{"formula": "C2H6Br5SeTa", "sg": "Cmc21", "case": "on the lattice of C2H6Cl5SeTa", "xc": "r2SCAN+D3(BJ)", "calculated energy gap [eV]": 2.16}
{"formula": "Ga2In4P5As", "sg": "P3m1", "xc": "PBEsol", "ΔHf [eV atom⁻¹]": -0.22}
{"formula": "TiVPtS6", "sg": "Cm", "xc": "PBEsol+SOC", "highest spin moment of any atom [Bohr magnetons]": 0.965, "highest atom-resolved orbital moment mL in absolute value [Bohr magnetons]": 0.026}
{"formula": "Li2CaMgI6", "sg": "R3", "xc": "r²SCAN", "bulk modulus K [GPa]": 22}
{"formula": "aluminum vanadate", "sg": "Cmcm, no. 63", "xc": "r²SCAN", "ΔHf [eV atom⁻¹]": -2.88}
{"formula": "TaZrS2Te2", "sg": "P3m1, no. 156", "case": "uniaxially strained by -2.4% along [1-100]", "xc": "r2SCAN+D3(BJ)", "DOS within ~0.2 eV of EF [states/eV per atom]": 0.544, "elastic strain energy [meV per atom]": 3.661, "applied uniaxial stress (σ > 0 for tension) [GPa]": -2.119}
{"formula": "WCs3O8", "sg": "I-42m, no. 121", "xc": "PET-OMat-S (machine-learned potential)", "remark": "without LO-TO splitting", "maximum zone-center phonon frequency (no LO-TO splitting) [cm^-1]": 754}
{"formula": "Ta3Hg", "sg": "Pm-3n", "xc": "LDA", "V/N [A^3/atom]": 17.5}